Simulation summary

Formula & Space group & System & Theory & Remark & Result \\
\hline
4H-SiC & P6_3mc & calcium replacing silicon, 4H polytype, charge +1, spin 3/2, on the quasi-cubic site of Si, about Cs symmetry, nucleus: C with 3 Si at 1.83 to 1.85 Å and 1 Ca at 2.24 Å, 3.65 Å from the atom with the most spin, mean of 2 alike & DD-PBE0 on HSE06 geometries & a state with opposed spins is lower; the ground state is unsure & A_iso(¹³C) 11.1 MHz; ¹³C anisotropic hyperfine parameter b (A∥ = a + 2b) 13.5 MHz; net spin within the atom's Voronoi cell 0.414 electrons \\
C & Fd-3m & As on C's site next to N on C's site, charge +1, spin 1/2, about Cs symmetry, nucleus: C with 4 C at 1.49 to 1.55 Å, 1.49 Å from the atom with the most spin & r2SCAN on HSE06 geometries & in a test radical the isotropic part was over 25% off the all-electron value & A_iso(¹³C) -16.9 MHz; ¹³C anisotropic hyperfine parameter b (A∥ = a + 2b) 0.74 MHz \\